{"formula": "Mg₃O₆Te", "sg": "R-3, #148", "experiment": "density = 4.45 g/cm³ (single crystal, X-ray density, X-ray diffraction)", "xc": "DFT-r2SCAN", "crystal density [g/cc]": 4.47, "energy relative to the most stable decomposition products [meV/atom]": -49, "atomization energy per atom [eV per atom]": 4.78}
{"formula": "AlHF2", "sg": "P1", "xc": "DFT-r2SCAN", "crystal density [g/cc]": 2.68, "energy relative to the most stable decomposition products [meV/atom]": 36, "atomization energy per atom [eV per atom]": 4.49}